{"compound": "interstitial oxygen near the interface between amorphous Al2O3 and the underlying amorphous SiO2", "system": "a-Al2O3 side, 2.0 Å from interface 1, nearest neighbors 1 Al and 1 O (q = +1), 3 Al (q = -2)", "method": "HISS", "remark": "one site in one model; a metastable level in HSE06; includes a wider rearrangement of the stack; not converged with the cell's size; its depth differs with its charge; the same calculation in HSE06 missed its lab check", "thermodynamic charge-state transition energy (0/-1) measured from the valence band top of amorphous Al2O3 [eV]": 2.32, "thermodynamic charge-state transition energy (-1/-2) measured from the valence band top of amorphous Al2O3 [eV]": 2.04}